monoclinic TiF6 [C2/m, no. 12] by r2SCAN+rVV10 => formation energy per atom -2.42 eV/atom
hexagonal BaPd3Cu2 [P6/mmm, no. 191] by DFT (r2SCAN) => formation energy per atom -0.38 eV/atom
hexagonal W3Re2C4 [P63/mmc, no. 194] by DFT (r2SCAN) => formation energy per atom -0.13 eV/atom
hexagonal Er2RhAs2 [P63/mmc, no. 194] by r2SCAN+rVV10 => formation energy per atom -1.40 eV/atom